pristine Ru(0001), surface Ru atom (bonded to 9 Ru, and to C of the adsorbate; level with the adsorbate-free surface's top heavy atom; one of 3 alike) beside intact adsorbed CH3, coverage 0.99 × 10¹⁴ cm⁻² by r2SCAN ΔSCF on r2SCAN+rVV10 geometries => ruthenium 3d5/2 electron binding energy below the Fermi level after calibration against a single experimental peak 279.77 eV, Ru 3d5/2 core-level shift with respect to the substrate line -0.22 eV, Ru 3d5/2 core-level shift excluding final-state screening, relative to the same line of the substrate -0.17 eV, final-state term of ΔEB(Ru 3d5/2) relative to the substrate peak -0.05 eV